Simulation summary

prereaction complex for the ligand exchange MoF5(g) + BCl3(g) → MoClF4(g) + BCl2F(g), 2S+1 = 2 by PBE0-D3(BJ)//ωB97X-D3(BJ) (remark: not checked against measurements) -> H_rel (298 K, separated reactants as zero) -13.5 kJ/mol
hafnium boride (HfB2) in P6/mmm, neutral boron vacancy defect, B chemical potential set to that of the pure element by PBEsol on rescaled r²SCAN geometries (remark: not checked against measurements) -> energy of formation 3.05 eV